Relaxed structures from a DFT study of CH2CH2I adsorbed on Mo(110) precovered with 1.1 PhMe per nm²

They can include metastable forms and reference structures, such as a clean host or a free molecule. Learned potentials proposed many of the starting structures, and made any amorphous part.

A slab (C16H20IMo100), relaxed in rev-vdW-DF2 with the first 50 atoms held:
137
Lattice="13.6343 0 0 -4.5448 12.8545 0 0 0 25" pbc="T T F"
Mo 0 0 6
Mo 2.727 0 6
Mo 5.454 0 6
Mo 8.181 0 6
Mo 10.907 0 6
Mo -0.909 2.571 6
Mo 1.818 2.571 6
Mo 4.545 2.571 6
Mo 7.272 2.571 6
Mo 9.998 2.571 6
Mo -1.818 5.142 6
Mo 0.909 5.142 6
Mo 3.636 5.142 6
Mo 6.363 5.142 6
Mo 9.089 5.142 6
Mo -2.727 7.713 6
Mo 0 7.713 6
Mo 2.727 7.713 6
Mo 5.454 7.713 6
Mo 8.181 7.713 6
Mo -3.636 10.284 6
Mo -0.909 10.284 6
Mo 1.818 10.284 6
Mo 4.545 10.284 6
Mo 7.272 10.284 6
Mo 0.909 1.286 8.226
Mo 3.636 1.286 8.226
Mo 6.363 1.286 8.226
Mo 9.089 1.286 8.226
Mo 11.816 1.286 8.226
Mo 0 3.856 8.226
Mo 2.727 3.856 8.226
Mo 5.454 3.856 8.226
Mo 8.181 3.856 8.226
Mo 10.907 3.856 8.226
Mo -0.909 6.427 8.226
Mo 1.818 6.427 8.226
Mo 4.545 6.427 8.226
Mo 7.272 6.427 8.226
Mo 9.999 6.427 8.226
Mo -1.818 8.998 8.226
Mo 0.909 8.998 8.226
Mo 3.636 8.998 8.226
Mo 6.363 8.998 8.226
Mo 9.089 8.998 8.226
Mo -2.727 11.569 8.226
Mo 0 11.569 8.226
Mo 2.727 11.569 8.226
Mo 5.454 11.569 8.226
Mo 8.181 11.569 8.226
Mo 4.55 2.581 10.431
Mo 7.294 2.579 10.44
Mo 6.352 5.14 10.446
Mo 0.927 5.154 10.419
Mo 0.004 7.706 10.45
Mo 2.731 7.721 10.445
Mo 8.175 7.719 10.438
Mo -3.638 10.301 10.439
Mo -0.921 10.27 10.443
Mo 3.641 12.852 10.441
Mo 6.333 12.853 10.443
Mo 5.453 0.013 10.454
Mo 13.617 0.002 10.473
Mo -0.909 2.567 10.453
Mo 1.84 2.556 10.483
Mo 9.998 2.574 10.484
Mo -1.81 5.128 10.456
Mo 3.632 5.15 10.461
Mo 9.085 5.148 10.476
Mo 5.456 7.702 10.453
Mo 10.896 7.712 10.465
Mo 1.814 10.301 10.463
Mo 4.552 10.285 10.473
Mo 7.282 10.285 10.46
Mo -1.809 12.847 10.477
Mo 6.313 1.254 12.574
Mo 9.144 1.28 12.631
Mo 2.721 3.845 12.592
Mo 0.007 3.889 12.585
Mo 5.43 3.877 12.557
Mo 8.102 3.864 12.589
Mo -0.911 6.437 12.587
Mo 1.814 6.416 12.592
Mo 4.512 6.448 12.584
Mo 10.05 6.384 12.599
Mo 0.918 8.933 12.57
Mo -1.822 8.972 12.56
Mo 3.591 9.008 12.582
Mo -2.736 11.575 12.595
Mo 5.425 11.627 12.582
Mo 8.153 11.553 12.571
Mo 0.909 1.21 12.65
Mo 11.885 1.318 12.674
Mo 10.938 3.845 12.681
Mo 7.273 6.468 12.688
Mo 6.319 9.017 12.745
Mo 9.086 9.003 12.667
Mo -0.016 11.482 12.671
Mo 2.697 11.593 12.686
Mo 3.665 1.316 12.808
C 12.55 2.982 14.415
C 13.022 1.562 14.53
H -0.197 3.704 14.586
C 8.841 7.234 14.615
C 6.346 0.23 14.702
C 5.301 1.275 14.71
H 0.51 1.509 14.697
C 1.381 11.69 14.738
C 6.388 7.492 14.837
C 9.02 8.665 14.847
C 7.849 9.499 14.811
C -1.001 12.381 14.784
C 3.881 0.946 14.948
C 7.538 6.633 14.868
H 9.717 6.598 14.877
C 6.493 8.951 14.924
C -0.007 11.352 14.903
I 9.005 2.88 15.056
H 2.106 10.941 15.09
H -2.025 12.1 15.084
H 7.274 0.481 15.222
H 5.617 2.223 15.162
H 11.812 3.312 15.158
H 5.435 7.066 15.179
H 7.964 10.538 15.155
H 12.572 0.933 15.313
H 7.467 5.644 15.325
H 9.931 9.03 15.325
H -0.288 10.368 15.28
H 4.472 9.322 15.611
H 5.502 10.772 15.568
H 3.27 2.83 15.835
C 5.496 9.691 15.788
H 2.073 1.525 16.003
C 3.15 1.748 16.002
H 5.733 9.554 16.861
H 3.544 1.507 17.008

A slab (C16H20IMo100), relaxed in rev-vdW-DF2 with the first 50 atoms held:
137
Lattice="13.6343 0 0 -4.5448 12.8545 0 0 0 25" pbc="T T F"
Mo 0 0 6
Mo 2.727 0 6
Mo 5.454 0 6
Mo 8.181 0 6
Mo 10.907 0 6
Mo -0.909 2.571 6
Mo 1.818 2.571 6
Mo 4.545 2.571 6
Mo 7.272 2.571 6
Mo 9.998 2.571 6
Mo -1.818 5.142 6
Mo 0.909 5.142 6
Mo 3.636 5.142 6
Mo 6.363 5.142 6
Mo 9.089 5.142 6
Mo -2.727 7.713 6
Mo 0 7.713 6
Mo 2.727 7.713 6
Mo 5.454 7.713 6
Mo 8.181 7.713 6
Mo -3.636 10.284 6
Mo -0.909 10.284 6
Mo 1.818 10.284 6
Mo 4.545 10.284 6
Mo 7.272 10.284 6
Mo 0.909 1.286 8.226
Mo 3.636 1.286 8.226
Mo 6.363 1.286 8.226
Mo 9.089 1.286 8.226
Mo 11.816 1.286 8.226
Mo 0 3.856 8.226
Mo 2.727 3.856 8.226
Mo 5.454 3.856 8.226
Mo 8.181 3.856 8.226
Mo 10.907 3.856 8.226
Mo -0.909 6.427 8.226
Mo 1.818 6.427 8.226
Mo 4.545 6.427 8.226
Mo 7.272 6.427 8.226
Mo 9.999 6.427 8.226
Mo -1.818 8.998 8.226
Mo 0.909 8.998 8.226
Mo 3.636 8.998 8.226
Mo 6.363 8.998 8.226
Mo 9.089 8.998 8.226
Mo -2.727 11.569 8.226
Mo 0 11.569 8.226
Mo 2.727 11.569 8.226
Mo 5.454 11.569 8.226
Mo 8.181 11.569 8.226
Mo 8.187 0.009 10.446
Mo 1.824 2.579 10.438
Mo 9.985 2.565 10.44
Mo 11.813 5.141 10.438
Mo 6.362 5.151 10.449
Mo 0.003 7.711 10.431
Mo 1.824 10.28 10.437
Mo 7.263 10.274 10.44
Mo 0.004 0.002 10.456
Mo 2.713 0 10.458
Mo -0.91 2.58 10.467
Mo 4.541 2.566 10.455
Mo 7.264 2.577 10.469
Mo 3.641 5.137 10.453
Mo 9.095 5.125 10.451
Mo 0.904 5.151 10.479
Mo -2.704 7.714 10.455
Mo 2.706 7.71 10.459
Mo 5.435 7.729 10.463
Mo 8.203 7.702 10.462
Mo -0.906 10.276 10.473
Mo 4.535 10.302 10.453
Mo 9.99 10.293 10.463
Mo 0.917 12.849 10.464
Mo 6.367 12.846 10.469
Mo 0.872 1.27 12.637
Mo 3.657 1.293 12.587
Mo 6.362 1.308 12.587
Mo 9.076 1.288 12.579
Mo 11.758 1.308 12.565
Mo 0.058 3.805 12.615
Mo 2.729 3.842 12.603
Mo 5.445 3.862 12.611
Mo 8.158 3.878 12.587
Mo 1.859 6.407 12.581
Mo 4.571 6.403 12.592
Mo 7.248 6.432 12.584
Mo -1.86 9 12.565
Mo 6.381 9.003 12.582
Mo 9.071 9.009 12.575
Mo -0.026 11.612 12.585
Mo 5.478 11.558 12.588
Mo 8.187 11.601 12.637
Mo 10.902 3.875 12.68
Mo -0.929 6.416 12.664
Mo 9.971 6.445 12.739
Mo 0.929 8.999 12.66
Mo 3.666 8.981 12.741
Mo -2.723 11.579 12.671
Mo 2.728 11.558 12.687
C -3.934 12.451 14.429
C -1.144 4.681 14.614
C 1.151 10.756 14.618
H 0.489 0.679 14.732
H 8.698 11.984 14.689
C 10.031 4.872 14.832
C -0.998 6.116 14.846
C -2.194 6.916 14.816
C 2.172 8.507 14.81
C 0.986 9.321 14.842
C 3.607 10.533 14.837
H -2.357 10.928 14.791
C 11.202 4.045 14.865
H -0.253 4.067 14.883
C 10.101 6.333 14.921
C 3.52 9.073 14.921
H 0.273 11.384 14.886
C 2.445 11.375 14.873
H 9.088 4.425 15.176
H 2.08 7.465 15.152
H -2.116 7.958 15.162
H 4.554 10.969 15.181
C -2.84 11.837 15.242
H 11.159 3.059 15.332
H -0.103 6.497 15.343
H 0.088 8.951 15.345
H 2.501 12.36 15.34
H 8.05 6.659 15.542
H 4.531 7.262 15.566
H 9.056 8.129 15.561
H 5.558 8.714 15.576
H -2.075 12.552 15.56
C 9.061 7.044 15.757
C 4.537 8.346 15.773
H 9.264 6.898 16.835
H 4.32 8.493 16.848
I -3.534 10.869 17.175

A slab (C16H20IMo100), relaxed in rev-vdW-DF2 with the first 50 atoms held:
137
Lattice="13.6343 0 0 -4.5448 12.8545 0 0 0 25" pbc="T T F"
Mo 0 0 6
Mo 2.727 0 6
Mo 5.454 0 6
Mo 8.181 0 6
Mo 10.907 0 6
Mo -0.909 2.571 6
Mo 1.818 2.571 6
Mo 4.545 2.571 6
Mo 7.272 2.571 6
Mo 9.998 2.571 6
Mo -1.818 5.142 6
Mo 0.909 5.142 6
Mo 3.636 5.142 6
Mo 6.363 5.142 6
Mo 9.089 5.142 6
Mo -2.727 7.713 6
Mo 0 7.713 6
Mo 2.727 7.713 6
Mo 5.454 7.713 6
Mo 8.181 7.713 6
Mo -3.636 10.284 6
Mo -0.909 10.284 6
Mo 1.818 10.284 6
Mo 4.545 10.284 6
Mo 7.272 10.284 6
Mo 0.909 1.286 8.226
Mo 3.636 1.286 8.226
Mo 6.363 1.286 8.226
Mo 9.089 1.286 8.226
Mo 11.816 1.286 8.226
Mo 0 3.856 8.226
Mo 2.727 3.856 8.226
Mo 5.454 3.856 8.226
Mo 8.181 3.856 8.226
Mo 10.907 3.856 8.226
Mo -0.909 6.427 8.226
Mo 1.818 6.427 8.226
Mo 4.545 6.427 8.226
Mo 7.272 6.427 8.226
Mo 9.999 6.427 8.226
Mo -1.818 8.998 8.226
Mo 0.909 8.998 8.226
Mo 3.636 8.998 8.226
Mo 6.363 8.998 8.226
Mo 9.089 8.998 8.226
Mo -2.727 11.569 8.226
Mo 0 11.569 8.226
Mo 2.727 11.569 8.226
Mo 5.454 11.569 8.226
Mo 8.181 11.569 8.226
Mo 2.72 0.009 10.447
Mo 8.188 0.008 10.447
Mo 7.258 2.567 10.443
Mo 9.08 5.144 10.438
Mo -2.724 7.724 10.446
Mo 0 7.7 10.446
Mo 2.714 7.718 10.447
Mo 1.823 10.28 10.437
Mo 7.266 10.268 10.444
Mo 13.63 0.001 10.456
Mo -0.901 2.556 10.457
Mo 1.83 2.576 10.451
Mo 4.544 2.578 10.463
Mo 9.995 2.57 10.466
Mo 0.915 5.137 10.462
Mo 3.639 5.144 10.453
Mo 6.371 5.133 10.451
Mo 11.809 5.15 10.464
Mo 5.453 7.713 10.48
Mo 8.198 7.703 10.456
Mo -0.902 10.277 10.465
Mo 4.539 10.302 10.456
Mo 9.984 10.281 10.461
Mo 6.374 12.844 10.475
Mo 0.913 12.853 10.467
Mo 0.909 1.249 12.634
Mo 3.613 1.281 12.608
Mo 6.353 1.293 12.574
Mo 9.072 1.279 12.551
Mo 2.716 3.837 12.607
Mo 0.006 3.873 12.584
Mo 5.437 3.865 12.586
Mo 10.977 3.857 12.581
Mo -0.89 6.443 12.575
Mo 1.843 6.413 12.587
Mo 4.538 6.407 12.573
Mo -1.821 8.989 12.574
Mo 6.378 9.009 12.571
Mo 9.074 9.021 12.596
Mo -2.674 11.531 12.582
Mo 5.459 11.549 12.586
Mo -0.052 11.608 12.615
Mo 8.214 11.58 12.634
Mo 11.82 1.285 12.672
Mo 8.171 3.873 12.666
Mo 9.995 6.417 12.692
Mo 0.933 9.004 12.677
Mo 2.719 11.56 12.669
Mo 7.255 6.438 12.757
Mo 3.65 8.986 12.759
C 13.028 0.41 14.412
H 11.07 1.491 14.636
C 9.875 4.735 14.587
C 1.129 10.79 14.619
H 0.437 0.687 14.743
H 8.405 12.158 14.672
H 10.778 4.133 14.846
C 8.811 6.937 14.845
C 2.158 8.548 14.845
C 3.59 10.583 14.822
C 8.599 4.059 14.855
C 7.421 4.863 14.909
C 10.029 6.167 14.879
C 7.5 6.31 14.941
C 3.501 9.124 14.937
C 0.974 9.361 14.861
H 0.243 11.414 14.879
C 2.423 11.421 14.854
C 12.027 1.212 15.181
H 2.062 7.511 15.194
H 8.874 7.981 15.183
H 4.533 11.028 15.168
H 8.599 3.071 15.322
H 6.492 4.406 15.265
H -1.485 6.178 15.345
H 0.063 8.983 15.33
H 2.479 12.406 15.321
H 6.696 6.862 15.427
H 4.51 7.338 15.627
H -2.314 7.741 15.606
H 5.533 8.806 15.609
H 12.439 2.109 15.655
C 11.208 6.648 15.688
C 4.517 8.425 15.81
H 11.079 6.393 16.757
I 11.002 0.068 16.851
H 4.296 8.597 16.881
